Calculated properties

r²SCAN+rVV10 gives I4PbSr4 (space group C2/m) (remark: without LO-TO splitting) a top optical phonon of 139 cm⁻¹.